Computed values

Within r2SCAN, Cu16Fe8RhSi7Se32 (C2, no. 5) is found to have a density of 5.29 g/cm³, an energy above competing phases of 57 meV/atom, a cohesive energy of 3.77 eV/atom and a states at Fermi level of 0.00 per eV per atom.

Pb27AuTi2O33 (P1, no. 1) was studied in r²SCAN+rVV10, where its density equals 9.36 g/cm³, its energy above competing phases equals 80 meV/atom and its cohesive energy equals 4.40 eV/atom.

Within r²SCAN+rVV10, Ba6AgO2 (R-3, no. 148) is found to have a density of 4.67 g/cm³, an energy above competing phases of 171 meV/atom, a cohesive energy of 3.61 eV/atom and a states at Fermi level of 0.76 per eV per atom.

Within r2SCAN, La3Pt8Ga3 (C2/m) is found to have a density of 13.26 g/cm³, an energy above competing phases of -5 meV/atom, a cohesive energy of 5.76 eV/atom and a states at Fermi level of 0.32 per eV per atom.

ordered Ge0.75Si0.25 (P-4m2, no. 115) was studied in r²SCAN+rVV10, where its density equals 4.67 g/cm³, its energy above competing phases equals 8 meV/atom and its cohesive energy equals 4.24 eV/atom.

AlSb7(PO4)8 (Cm) was studied in rev-vdW-DF2, where its density equals 4.11 g/cm³ and its energy above competing phases equals 29 meV/atom.

Within r²SCAN+U, Bi7Cu16VO32 (C2, no. 5) is found to have a density of 8.02 g/cm³, an energy above competing phases of 74 meV/atom and a states at Fermi level of 0.15 per eV per atom.

NiGa7(BF4)8 (P1, no. 1) was studied in r2SCAN, where its density equals 2.93 g/cm³, its energy above competing phases equals 84 meV/atom and its cohesive energy equals 4.71 eV/atom.

A15 Nb3Al (Pm-3n) was studied in r²SCAN+rVV10, where its density equals 7.34 g/cm³, its energy above competing phases equals 39 meV/atom, its cohesive energy equals 6.23 eV/atom and its states at Fermi level equals 1.62 per eV per atom. In the lab, it shows a density of 7.29 g/cm³.

Within r²SCAN+rVV10, Ga2SiTe (P-4m2, no. 115) is found to have a density of 4.82 g/cm³, an energy above competing phases of 40 meV/atom and a cohesive energy of 3.51 eV/atom.

Within r²SCAN+rVV10, AuSi (Cmcm) is found to have a density of 9.04 g/cm³, an energy above competing phases of 41 meV/atom, a cohesive energy of 4.27 eV/atom and a states at Fermi level of 0.05 per eV per atom.

Within r2SCAN, Sc4O (Cmce, no. 64) is found to have a density of 3.36 g/cm³, an energy above competing phases of 20 meV/atom, a cohesive energy of 5.06 eV/atom and a states at Fermi level of 0.79 per eV per atom.

C6N16 (2,5,8-triazido-s-heptazine) (P6_3/m, no. 176) was studied in r²SCAN+rVV10, where its density equals 1.87 g/cm³, its energy above competing phases equals 408 meV/atom and its cohesive energy equals 5.22 eV/atom.

MoGeAs (C2/m, no. 12) was studied in r2SCAN, where its density equals 7.98 g/cm³, its energy above competing phases equals 34 meV/atom, its cohesive energy equals 4.31 eV/atom and its states at Fermi level equals 0.25 per eV per atom.

ErCuAs2 (P4/nmm, no. 129) was studied in r2SCAN, where its density equals 8.67 g/cm³, its energy above competing phases equals -20 meV/atom and its states at Fermi level equals 0.19 per eV per atom.

Within r²SCAN+rVV10, Ag2BeSnS4 (I-42m, no. 121) is found to have a density of 4.70 g/cm³, an energy above competing phases of 51 meV/atom and a cohesive energy of 3.76 eV/atom.

Within r2SCAN, Y36Mo5SeO72 (P-1, no. 2) is found to have a density of 5.33 g/cm³, an energy above competing phases of 1 meV/atom and a cohesive energy of 6.87 eV/atom.

Sc4NiAl (F-43m, no. 216) was studied in r2SCAN, where its density equals 3.64 g/cm³, its energy above competing phases equals -7 meV/atom, its cohesive energy equals 4.43 eV/atom and its states at Fermi level equals 0.82 per eV per atom.

SrCaCrNbO6 (Pc, no. 7) was studied in PBEsol, where its density equals 5.26 g/cm³ and its energy above competing phases equals 12 meV/atom.

Within r²SCAN+rVV10, ZnInPTe (R3m, no. 160) is found to have a density of 5.26 g/cm³, an energy above competing phases of 7 meV/atom and a cohesive energy of 3.03 eV/atom.

Sc3RuC4 (Immm, no. 71) was studied in r2SCAN, where its density equals 5.12 g/cm³, its energy above competing phases equals -93 meV/atom, its cohesive energy equals 6.69 eV/atom and its states at Fermi level equals 0.32 per eV per atom.

Na2PdO2 (Immm) was studied in r2SCAN, where its density equals 4.55 g/cm³, its energy above competing phases equals -78 meV/atom and its cohesive energy equals 3.62 eV/atom. Measurements on Na2PdO2 (orthorhombic) find a density of 4.6 g/cm³ (X-ray density, X-ray diffraction).

Within r²SCAN+rVV10, BaIn2Sb4 (Pnma, no. 62) is found to have a density of 6.22 g/cm³, an energy above competing phases of 1 meV/atom and a cohesive energy of 3.17 eV/atom. When it is measured, the density is 6.327 g/cm³ (orthorhombic, calculated from lattice parameters).

La3ScO (Pm-3m, no. 221) was studied in r²SCAN+rVV10, where its density equals 5.97 g/cm³, its energy above competing phases equals 55 meV/atom, its cohesive energy equals 5.20 eV/atom and its states at Fermi level equals 0.81 per eV per atom.

CaY2S4 (Pnma, no. 62) was studied in r²SCAN+rVV10, where its density equals 3.50 g/cm³, its energy above competing phases equals -1 meV/atom and its cohesive energy equals 5.75 eV/atom. Experimentally, CaY2S4 (Pnma) has a density of 3.48 g/cm³ (Yb3S4 type, low-temperature modification, X-ray).

Within r2SCAN, Mn5Ga6 (C2/m, no. 12) (non-spin-polarized) is found to have a density of 8.05 g/cm³, a cohesive energy of 2.73 eV/atom and a states at Fermi level of 0.929 per eV per atom.

BiSc4Se3 (Pmmm, no. 47) was studied in r2SCAN, where its density equals 5.88 g/cm³, its energy above competing phases equals 67 meV/atom, its cohesive energy equals 4.76 eV/atom and its states at Fermi level equals 0.60 per eV per atom.

Within r2SCAN, MnZr2N3 (C2/m, no. 12) is found to have a density of 6.57 g/cm³, an energy above competing phases of 37 meV/atom, a cohesive energy of 6.31 eV/atom and a states at Fermi level of 0.21 per eV per atom.

Within r2SCAN, δ-niobium(III) nitride is found to have a density of 8.27 g/cm³, an energy above competing phases of 231 meV/atom, a cohesive energy of 6.72 eV/atom and a states at Fermi level of 0.43 per eV per atom. In the lab, NbN (Fm-3m) shows a density of 8.4 g/cm³ (fcc, 298 K) and a cohesive energy of 7.49 eV per atom (NaCl type).

Cr47SiC48 (P-62m, no. 189) was studied in PBEsol, where its density equals 6.54 g/cm³, its energy above competing phases equals 76 meV/atom and its states at Fermi level equals 0.37 per eV per atom.

Within r2SCAN, Li3PaS4 (P2/c, no. 13) is found to have a density of 4.06 g/cm³, an energy above competing phases of -58 meV/atom and a cohesive energy of 4.54 eV/atom.

Within r2SCAN, NiAl5 (I4/mcm) is found to have a density of 3.46 g/cm³, an energy above competing phases of 26 meV/atom, a cohesive energy of 4.02 eV/atom and a states at Fermi level of 0.23 per eV per atom.